| Formula | Case | Functional | Remark | Result |
|---|---|---|---|---|
| polar o-phase of Hf0.5Zr0.5O2 (Pca2₁) | film orientation (011), biaxial strain +3%, one Hf16Zr16O64 SQS, switching path: uniform, via Pbcm, oxygen through the cation planes | r2SCAN+rVV10 | not checked against measurements | barrier height for polarization switching 144.1 meV per formula unit; P_s = ΔP/2 along the c axis 73.7 μC/cm2; out-of-plane component of the spontaneous polarization (P_s) 50.6 μC/cm2 |
| polar o-phase ZrO2 (Pca2_1) doped with Sc on 6.25% of cation sites, with 1.56% of the O sites vacant for charge compensation and a further 3.12% vacant uncompensated | zero stress, single Zr30Sc2O61 SQS, homogeneous polarization switching via Pbcm, O ions crossing the cation planes | r2SCAN+rVV10 | not checked against measurements | barrier height for polarization switching 126.6 meV per formula unit; energy difference between the reversed and initial states at fixed dopant positions 13.7 meV per formula unit; P_s = ΔP/2 along the c axis 66.2 μC/cm2 |
| polar orthorhombic (Pca21) HfO2 with Y on 6.25% of the cation sites and compensating vacancies on 1.56% of the O sites | (001) film at -1% biaxial strain, one quasi-random Hf30Y2O63 cell, uniform polarization reversal through the tetragonal structure | r2SCAN+rVV10 | not checked against measurements | barrier height for polarization switching 69.7 meV per formula unit; energy difference between the reversed and initial states at fixed dopant positions 19.2 meV per formula unit; P_s = ΔP/2 along the c axis 51.8 μC/cm2 |
| polar orthorhombic (Pca21) ZrO2 with Ge on 6.25% of the cation sites and Sn on 6.25% of the cation sites | stress-free, one quasi-random Zr28Ge2Sn2O64 cell, uniform polarization reversal through the tetragonal structure | r2SCAN | not checked against measurements | barrier height for polarization switching 17.3 meV per formula unit; energy difference between the reversed and initial states at fixed dopant positions 9.7 meV per formula unit; P_s = ΔP/2 along the c axis 34.9 μC/cm2 |
| gadolinium-doped wurtzite GaN (33.3% of cation sites) | (0001) film biaxially strained by +2%, one Ga32Gd16N48 SQS, P reversal in 48 f.u., lowest path found, path unconstrained | LDA | not checked against measurements | barrier height for polarization switching 51.0 meV per formula unit |
| polar orthorhombic (Pca21) HfO2 with Sc on 12.5% of the cation sites and compensating vacancies on 3.12% of the O sites | (111) film, +2% biaxial strain, Hf28Sc4O62 SQS cell, homogeneous polarization switching with polar and spacer layers interchanged | LDA | not checked against measurements | barrier height for polarization switching 47.1 meV per formula unit; energy difference between the reversed and initial states at fixed dopant positions 31.2 meV per formula unit; P_s = ΔP/2 along the c axis 44.9 μC/cm2 |
| wurtzite AlN co-doped with Mg (37.5% of cation sites) and W (12.5% of cation sites) | zero stress, one Al24Mg18W6N48 SQS supercell, coherent switching path through the planar layered-hexagonal structure | r2SCAN | not checked against measurements; an electronic state is unsure; a structure wasn't relaxed in its final electronic state; a structure has almost no gap, so the k-mesh may be too coarse; sensitive to the k-mesh or electronic state | barrier height for polarization switching 48.1 meV per formula unit; energy difference between the reversed and initial states at fixed dopant positions 28.8 meV per formula unit |
| wurtzite GaN co-doped with Mg (8.33% of cation sites) and Ti (8.33% of cation sites) | (0001) film biaxially strained by 0%, one Ga40Mg4Ti4N48 SQS, P reversal in 48 f.u., lowest path found, path unconstrained | r2SCAN | not checked against measurements | barrier height for polarization switching 98.2 meV per formula unit |
| polar orthorhombic (Pca21) Hf0.5Zr0.5O2 with Sc on 6.25% of the cation sites and W on 3.12% of the cation sites | fully relaxed, one Zr15Hf14Sc2WO64 SQS, uniform switching through the tetragonal P4_2/nmc structure | LDA | not checked against measurements | barrier height for polarization switching 53.4 meV per formula unit; energy difference between the reversed and initial states at fixed dopant positions -1.3 meV per formula unit; P_s = ΔP/2 along the c axis 56.5 μC/cm2 |
| polar Pca2₁ phase of HfO2 with 12.5 cat.% Ce | (001) film, +2% biaxial strain, Hf28Ce4O64 SQS cell, homogeneous polarization switching with polar and spacer layers interchanged | r2SCAN+rVV10 | not checked against measurements; the path passes a structure below both polar states | barrier height for polarization switching 18.9 meV per formula unit |
| polar Pca2₁ phase of Hf0.5Zr0.5O2 with 12.5 cat.% Ti | film orientation (111), biaxial strain +2%, one Hf14Zr14Ti4O64 SQS, switching path: uniform, via Pbcm, oxygen through the cation planes | r2SCAN+rVV10 | not checked against measurements | barrier height for polarization switching 147.1 meV per formula unit; energy difference between the reversed and initial states at fixed dopant positions 4.6 meV per formula unit; P_s = ΔP/2 along the c axis 80.7 μC/cm2; out-of-plane component of the spontaneous polarization (P_s) 46.2 μC/cm2 |
| polar orthorhombic (Pca21) Hf0.5Zr0.5O2 with Y on 12.5% of the cation sites and compensating vacancies on 3.12% of the O sites | (111) film at +2% biaxial strain, one quasi-random Hf14Zr14Y4O62 cell, lowest unconstrained path found for polarization reversal in 32 formula units | HSE06 on r2SCAN+rVV10 geometries | not checked against measurements; the polar phase is strongly distorted | barrier height for polarization switching 47.5 meV per formula unit |
| wurtzite GaN co-doped with Mg (16.7% of cation sites) and Ti (16.7% of cation sites) | (0001) film biaxially strained by +2%, one Ga32Mg8Ti8N48 SQS, P reversal in 48 f.u., lowest path found, path unconstrained | r2SCAN | not checked against measurements | barrier height for polarization switching 72.6 meV per formula unit |
| polar Pca2₁ phase of Hf0.75Zr0.25O2 with 6.25 cat.% Ge | zero external stress, one special quasi-random Hf23Zr7Ge2O64 cell, domain-wall-free switching with interchange of the spacer and polar layers | r2SCAN+rVV10 | not checked against measurements; another path to the same state is lower | barrier height for polarization switching 45.7 meV per formula unit |
| polar orthorhombic (Pca21) ZrO2 with La on 6.25% of the cation sites and W on 3.12% of the cation sites | fully relaxed, one Zr29La2WO64 SQS, uniform switching through the tetragonal P4_2/nmc structure | r2SCAN+rVV10 | not checked against measurements | barrier height for polarization switching 23.0 meV per formula unit; energy difference between the reversed and initial states at fixed dopant positions -9.9 meV per formula unit; P_s = ΔP/2 along the c axis 50.7 μC/cm2 |
| polar orthorhombic (Pca21) Hf0.5Zr0.5O2 with Zn on 3.12% of the cation sites and compensating vacancies on 1.56% of the O sites | (111) film at +2% biaxial strain, one quasi-random Zr16Hf15ZnO63 cell, uniform polarization reversal with the polar and spacer layers swapping roles | PBEsol | not checked against measurements; another path to the same state is lower | barrier height for polarization switching 65.0 meV per formula unit |